First-principles data

compound & system & theory & remark & oxygen-17 quadrupolar coupling C_Q [MHz] & asymmetry η$_Q$ of the quadrupole coupling tensor \\
\hline
underdense amorphous InGaZnO$_4$ of density 5.24 g/cm³ & O atom (bonded to 2 Ga and 1 Zn; 2.51 Å from the defect) at interstitial H (charge -1; as a hydroxyl; nearest metals Ga at 2.5 Å, Ga at 2.7 Å, In at 2.7 Å, Ga at 3.3 Å and Zn at 3.3 Å) & r2SCAN & such values missed their lab check; a learned potential made the glass; metals trap two of the electrons, and in HSE06 such forms are almost never as stable as charge +1; includes a lasting rearrangement of the glass & 6.39 & 0.07 \\